{"compound": "subsurface P interstitial in Ru(10-11)", "system": "1.5 P atoms/nm², most stable site 2.15 to 4.3 Å deep", "method": "RPBE on rescaled rev-vdW-DF2 geometries", "remark": "the same calculation in rev-vdW-DF2 missed its lab check on pure metals; metastable, as a structure with a displaced host atom lies over 1 eV lower", "absorption energy (P taken from gaseous PH3 minus 3/2 H2, negative if exothermic) [eV]": 2.89, "energy relative to P on the surface [eV]": 5.41}
{"compound": "alpha-cristobalite SiO2 (101) surface carrying 4.9 × 10¹⁴ single silanols/cm²", "system": "band of the bend of OH bonded to Si (one mode per cell) at the reacting site after the step La-O-H* + Hf(NMe2)4 → La-O-Hf(NMe2)3* + HNMe2 (earlier: LaCp3 binds at O-H and loses Cp as CpH, then H2O replaces the grafted group's Cp with OH, releasing CpH (twice)), 1.6 nm² cell", "method": "DFT (PBEsol)", "remark": "not checked against measurements; another conformer than in r2SCAN+rVV10; other bonds also changed, which the equation doesn't show; the product may have lower forms; rough, from few k-points", "infrared intensity (per cell, summed over both in-plane directions) [km/mol]": 44}
{"compound": "scission of the Si-N bond of SiF3-N(SiH3)2 (a Si3N4 model cluster) by OH⁻ in aqueous solution", "system": "6 further explicit waters, etchant at 1 mol/L, associative path", "method": "ωB97M-V/SMD//B3LYP-D4", "remark": "this method missed its lab check; no saddle was found, so a constrained structure stands in for it", "Gibbs energy of the first transition state relative to the separated reactants (Si-O forms and 2 H transfers, 25 °C) [kJ/mol]": 32.4}
{"compound": "amorphous In-Zn oxide (In:Zn = 5:1)", "system": "O atom (neighbours In at 2.10 Å (which has 5 O), In at 2.12 Å (5 O), In at 2.30 Å (6 O), In at 2.31 Å (5 O); 2.43 Å from the defect) at an O vacancy (charge 0; the missing O was bonded to 4 In; nearest metals In at 1.9 Å, In at 2.3 Å, In at 2.5 Å, In at 2.7 Å and Zn at 3.1 Å), 1 eV broadening, energy scale calibrated to ZnO's measured peak", "method": "LAK with a full core hole on r²SCAN geometries", "remark": "such values missed their lab check; a learned potential made the glass; it may ionize in a larger cell", "onset of the O K-edge absorption (where the cross-section reaches 0.25 Mb) [eV]": 531.30, "centroid of the O K-edge absorption (over 528 to 548 eV) [eV]": 538.12, "peak energy of the O K-edge absorption (1st of 3 peaks) [eV]": 533.0, "peak energy of the O K-edge absorption (2nd of 3 peaks) [eV]": 535.5, "peak energy of the O K-edge absorption (3rd of 3 peaks) [eV]": 539.7}
{"compound": "In-substituted m-phase HfO2 (P21/c) with an In cation fraction of 6.25% and a compensating O-vacancy fraction of 1.56%", "system": "clamped to the polar phase's (001) plane at -2% biaxial strain, in its own lowest orientation, one quasi-random Hf30In2O63 cell", "method": "r²SCAN+rVV10", "remark": "not checked against measurements", "energy relative to the polar Pca21 film [meV per formula unit]": -35.0}
{"compound": "protonolysis channel of the gas-phase GaF3 + (CH3)2NNH2 reaction leading to Ga(CH3N(CH3)NH)F2 + HF", "method": "collision-limit rate theory on PBE0-D3(BJ)//ωB97X-D3(BJ)", "remark": "the same calculation in ωB97M-V missed its lab check on rates; no saddle was found, and the real rate may be far lower; the pair may be trapped as a complex", "log10 of an upper bound on the rate constant in cm³ molecule⁻¹ s⁻¹ (100 °C, high-pressure limit)": -13.5, "log10 of an upper bound on the rate constant in cm³ molecule⁻¹ s⁻¹ (200 °C, high-pressure limit)": -12.8, "log10 of an upper bound on the rate constant in cm³ molecule⁻¹ s⁻¹ (300 °C, high-pressure limit)": -12.4, "log10 of an upper bound on the rate constant in cm³ molecule⁻¹ s⁻¹ (400 °C, high-pressure limit)": -12.1}
{"compound": "InGaZnO4 (amorphous)", "system": "reaction Zn-O + CH3OH → Zn-OCH3 + H-O of one molecule with one Zn-O bond, at one 1.99 Å bond picked for a low product, with the attacked Zn bonded to 5 O, and the leaving O to 1 Ga, 2 Zn and 1 In at angles of 88°, 104° and 137° to the bond", "method": "rev-vdW-DF2 on r²SCAN+rVV10 geometries", "remark": "the same calculation in r2SCAN+rVV10 missed its lab check on reaction energies; a learned potential made the glass; other bonds change too; the search is unsure in glasses with a metal; the molecule splits at another bond first; the attacked bond doesn't fully break", "reaction energy (from the free gas and the empty glass, negative if favourable) [eV]": 0.46}
{"compound": "gas-phase protolysis SiH3N(CH3)2 + CH3CH(CH3)OH → SiH2(N(CH3)2)(OCH(CH3)2) + H2", "method": "PW6B95-D3(BJ)//ωB97X-D3(BJ)", "reaction enthalpy at 298 K [kJ/mol]": -106.0}
{"compound": "AlCl3 on the Al/Co-terminated (110) surface of CoAl at an initial Cl coverage of 6.6 atoms nm⁻²", "system": "0.91 nm² cell", "method": "rev-vdW-DF2", "remark": "the layer rearranges into a higher form than its reference, and a lower one may exist; an adsorbed state may be short-lived", "net Bader charge on the adsorbate [e]": -0.29, "work function change on adsorption [eV]": 0.54, "highest harmonic wavenumber of the adsorbate [cm-1]": 493}
{"compound": "TiN(111), with a full layer of NH in the places of the next N", "system": "surface Ti atom (bonded to 3 N, and to 2 F of the adsorbate; 1.0 Å above the adsorbate-free surface's top heavy atom) beside reacted ClF3 (split into ClF2 (on Ti) and F (on Ti)), coverage 1.08 per nm²", "method": "r²SCAN on r²SCAN+rVV10 geometries", "remark": "an idealized termination; other products may be lower", "Bader charge of Ti (ground state) [e]": 2.22, "Bader charge of Ti (with the core hole, counting its charge) [e]": 1.89}
{"compound": "reaction TiCpCl3* → TiCpCl2* + Cl* on Si-terminated C54-TiSi2(111) precovered with 17.6 Ti per nm²", "system": "1.36 nm² cell", "method": "harmonic transition-state theory on RPBE//rev-vdW-DF2", "remark": "the program warned about an electronic state; an adsorbed state may be short-lived; it may split as it lands; may be too fast, as any rise to the separated fragments isn't counted", "log10 of the forward rate constant in s⁻¹ (200 °C)": 10.6, "log10 of the forward rate constant in s⁻¹ (300 °C)": 10.9, "log10 of the forward rate constant in s⁻¹ (400 °C)": 11.2}
{"compound": "surface dissociation step CHCHCHCHCHC* + * → CHCCHCHCHC* + H* on Al/Ru-terminated RuAl(110)", "method": "harmonic transition-state theory on optB88-vdW//rev-vdW-DF2", "remark": "the same calculation in rev-vdW-DF2 missed its lab check on barriers", "log10 of the forward rate constant in s⁻¹ (200 °C)": 9.0, "log10 of the forward rate constant in s⁻¹ (300 °C)": 9.9, "log10 of the forward rate constant in s⁻¹ (400 °C)": 10.5, "log10 of the backward rate constant in s⁻¹ (300 °C, per site at unit coverages)": 2.7}
{"compound": "Ni2Al3", "space_group": "P-3m1", "system": "dissolved Na, rich limits set by the pure elements or spontaneous vacancies, ignoring other compounds", "method": "DFT (r2SCAN)", "remark": "this method missed its lab check; this route is in doubt", "equilibrium activation energy of diffusion by Ni vacancies, from its most stable site (Ni-rich) [eV]": 5.61, "equilibrium activation energy of diffusion by Al vacancies, from its most stable site (Ni-rich) [eV]": 2.92, "equilibrium activation energy of diffusion by Ni vacancies, from its most stable site (Al-rich) [eV]": 1.88, "equilibrium activation energy of diffusion by Al vacancies, from its most stable site (Al-rich) [eV]": 4.51}
{"compound": "HF-induced splitting of Si(OH)2F-OSi(OH)3 (SiO2 model cluster) at its Si–O bond under aqueous conditions", "system": "no further explicit waters, etchant at 1 mol/L, an alternative to the lowest path found, associative path", "method": "DLPNO-CCSD(T)/CBS//B3LYP-D4 plus ωB97M-V/SMD solvation", "remark": "this method missed its lab check", "Gibbs energy barrier at 25 °C (largest rise from the reactants or any minimum reached first) [kJ/mol]": 114.9}
{"compound": "bilayer of GaSe-type In2SeTe (Te-In-In-Se from the bottom) on GaSe-type In2SeTe (Se-In-In-Te from the bottom) in AbbA AbbA stacking", "system": "sites lettered from the bottom, anions in capitals", "method": "rev-vdW-DF2", "remark": "not checked against measurements; sensitive to the choice of valence shells", "energy relative to AbbA BccB stacking [meV per unit cell]": 97.47, "interlayer spacing between the facing atomic planes [Å]": 4.101}
{"compound": "2L AlTe with parallel GaSe-type layers, sliding AbbA BccB → AbbA CaaC", "system": "sites lettered from the bottom, anions in capitals", "method": "rev-vdW-DF2", "remark": "not checked against measurements; sensitive to the choice of valence shells", "interlayer binding energy [meV/Å²]": 15.66, "sliding barrier [meV per unit cell]": 18.56, "sliding barrier per area [meV/Å²]": 1.283, "peak interlayer shear stress [MPa]": 275}
{"compound": "amorphous HfO2 on amorphous In2O3", "system": "In atom (bonded to 5 O at 2.17 to 2.27 Å and 1 N at 2.20 Å; bonded to the added N; 2.1 Å into the amorphous In2O3 from the interface) at an O vacancy with added N (charge -1; at the interface) in a stack", "method": "PBEsol ΔSCF on HSE06 geometries", "remark": "atoms' shifts narrowly missed their lab check; one small model of the interface", "core-level In 3d binding-energy shift (relative to the same atom without the defect) [eV]": -0.40, "initial-state part of the In 3d shift (relative to the same atom without the defect) [eV]": -0.31, "final-state (screening) part of the In 3d shift (relative to the same atom without the defect) [eV]": -0.09}
{"compound": "theta-Al2O3", "system": "sulfur interstitial migration, path: the lowest for long-range travel along one line, charge -2", "method": "DFT (PBEsol)", "remark": "not checked against measurements", "migration barrier [eV]": 1.58, "migration volume (positive if pressure raises the barrier) [Å³]": 2.7, "slope of the migration barrier with tensile biaxial strain in the (001) plane [meV/%]": -198, "slope of the migration barrier with tensile strain under uniaxial stress along [100] [meV/%]": -174}
{"compound": "gas-phase protolysis Ti(CH3)(NH2)Cp2 + NH3 → Ti(NH2)2Cp2 + CH4", "method": "ωB97M-V//ωB97X-D3(BJ)", "remark": "this method missed its lab check on transition metals' reaction enthalpies", "reaction enthalpy at 298 K [kJ/mol]": -54.0, "Gibbs energy of reaction at 100 °C and 1 bar [kJ/mol]": -54.2, "Gibbs energy of reaction at 200 °C and 1 bar [kJ/mol]": -54.2, "Gibbs energy of reaction at 300 °C and 1 bar [kJ/mol]": -54.2, "Gibbs energy of reaction at 400 °C and 1 bar [kJ/mol]": -54.2}
{"compound": "wurtzite ZnO", "space_group": "P63mc", "system": "Ag on Zn's site next to N on O's site, charge -1, spin 1/2, about C3v symmetry, nucleus: Zn with 4 O at 1.97 to 2.01 Å, 2.96 Å from the atom with the most spin", "method": "PBEsol on HSE06 geometries", "remark": "the isotropic part lacks core polarization", "isotropic ⁶⁷Zn hyperfine coupling a [MHz]": 0.60, "axial ⁶⁷Zn hyperfine coupling b (A∥ = a + 2b) [MHz]": 0.28}
{"compound": "monoclinic HfO2", "space_group": "P21/c", "system": "Lu on Hf's site next to Sn on Hf's site, charge -1, atom: O with 1 Sn at 2.00 Å, 1 Hf at 2.08 Å and 1 Lu at 2.16 Å, 2.0 Å from the defect", "method": "r²SCAN ΔSCF", "remark": "such values missed their lab check", "core-level O 1s binding-energy shift (relative to the same site in the perfect crystal) [eV]": -0.39, "core-level O 1s binding-energy shift (relative to the mean over O's sites in the perfect crystal) [eV]": -0.64, "initial-state part of the O 1s shift (relative to the same site in the perfect crystal) [eV]": -0.37, "final-state (screening) part of the O 1s shift (relative to the same site in the perfect crystal) [eV]": -0.02}
{"compound": "reaction Rh(CH2CHCH2)* → Rh* + CH2CHCH2* on Al/Rh-terminated RhAl(110) precovered with 3.0 Cl per nm²", "system": "1.01 nm² cell", "method": "rev-vdW-DF2", "remark": "this method missed its lab check on clean surfaces' barriers; the layer rearranges into a higher form than its reference, and a lower one may exist; DFT didn't follow the whole path", "activation barrier from the adsorbed reactant [eV]": 1.04}
{"compound": "Ge", "system": "pair made of a bismuth substitutional and a sulfur substitutional, at the measured lattice, charge +1, C3v symmetry, atom: the defect's S, with 3 Ge as neighbours", "method": "DFT (r2SCAN)", "single-atom (Einstein) wavenumber (stiffest axis, with all other atoms held) [cm-1]": 261, "single-atom (Einstein) wavenumber (middle axis, with all other atoms held) [cm-1]": 260, "single-atom (Einstein) wavenumber (softest axis, with all other atoms held) [cm-1]": 173, "single-atom (Einstein) wavenumber (stiffest axis, with all other atoms held, 64-site cell, one k-point) [cm-1]": 265}
{"compound": "ordered Mg0.5Zn0.5Se", "space_group": "P-4m2, #115", "system": "potassium in an interstitial position, an ordered alloy, with the pure elements as reservoirs", "method": "rev-vdW-DF2 with HSE06 band edges", "remark": "a lower state may be missing; not checked against measurements", "formation energy with Fermi level in mid gap [eV]": 0.82, "most stable charge with Fermi level in mid gap [e]": 1}
{"compound": "Si at an Pd site in a-Pd80Si20", "system": "mean over sites", "method": "RPBE on r²SCAN geometries", "remark": "not checked against measurements; a learned potential made the glass", "substitution energy (against bulk Si and bulk Pd) [eV]": -0.28}
{"compound": "a shorted capacitor of tetragonal (P42/nmc) HfO2 (100) between Pt(110) electrodes", "system": "8 cation planes thick, clamped to the polar phase's lattice, pseudocubic indices, fourfold axis in the plane along the polar phase's long axis, fcc Pt strained to fit the film, abrupt single-domain model", "method": "PBEsol with a finer k-mesh on r²SCAN+rVV10 geometries", "remark": "not checked against measurements; the electrode is strained by up to 6.2%; the film didn't stay uniform, so its phase and any polarization are only the starting ones; an electrode reconstructed; an electrode reconstructed in the reference capacitor", "energy relative to the same capacitor with a polar film [meV per formula unit]": 54}
{"compound": "(Sr, Si) co-doped layered hexagonal GaN with 8.33% Sr and 8.33% Si on the cation sites, layers held flat", "system": "stress-free, one quasi-random Ga40Sr4Si4N48 cell", "method": "HSE06 on r²SCAN+rVV10 geometries", "remark": "not checked against measurements", "energy relative to the wurtzite phase [meV per formula unit]": 462.1}
{"compound": "H diffusion along the [1-100] symmetric tilt boundary with a (11-21) boundary plane in hcp Ti", "method": "RPBE", "remark": "the same calculation in r2SCAN missed its lab check", "activation energy including any defect formation (along [1-100]) [eV]": 0.31, "activation energy including any defect formation (along [11-2-6]) [eV]": 0.31, "activation energy in the easiest direction minus the bulk's [eV]": -0.15, "activation energy in the easiest direction minus the bulk's, plus the segregation energy [eV]": 0.35}
{"compound": "Si dangling bond back-bonded to three N atoms near the interface of Si3N4 on the polar faces of Al0.25Ga0.75N", "system": "1.0 Å into the amorphous Si3N4 from interface 2, the N face, (000-1), of Al0.25Ga0.75N against Si3N4, total charge 0, reaction: Si• + HF → Si-F + H", "method": "hybrid DFT (HSE06)", "remark": "one path at one site in one model; not checked against measurements", "reaction energy from separated reactants to separated products [eV]": -0.64}
{"compound": "gaseous BrF4", "system": "name: bromine tetrafluoride", "method": "binary-encounter-Bethe (BEB) theory on Hartree-Fock orbitals with an ωB97M-V threshold", "remark": "this method missed its lab check", "peak total electron-impact ionization cross section [Å²]": 6.72}
{"compound": "bare cubic TaN(100), distorted", "system": "surface Ta atom (bonded to 5 N, and to F of the adsorbate; 0.7 Å below the adsorbate-free surface's top heavy atom) beside intact adsorbed hexafluorobutadiene, coverage 0.65 per nm²", "method": "PBEsol ΔSCF on r²SCAN+rVV10 geometries", "remark": "its lab check passed, but had no case like this; the thin slab distorts; the surface is metastable, as it has a lower form; the slab is probably too thin, so it may be 0.4 eV off; at best metastable, as a reacted form is lower", "core-level Ta 4f7/2 binding-energy shift (relative to the substrate's own line) [eV]": -0.01}
{"compound": "GaP", "system": "phosphorus-site tin, charge +1, spin 1, about C3v symmetry, nucleus: Ga with 3 P at 2.32 to 2.34 Å and 1 Sn at 2.64 Å, 2.64 Å from the atom with the most spin, mean of 3 alike", "method": "DD-PBE0 on HSE06 geometries", "remark": "the ground state is unsure; the isotropic part lacks core polarization", "isotropic ⁶⁹Ga hyperfine coupling a [MHz]": 2.80, "axial ⁶⁹Ga hyperfine coupling b (A∥ = a + 2b) [MHz]": 21.0}